Computed values

Sn2PtS4Se2 (space group C2/m), +0.5% biaxial strain in the (100) plane
functional: HSE06+D3(BJ)
theoretical band gap: 1.1 eV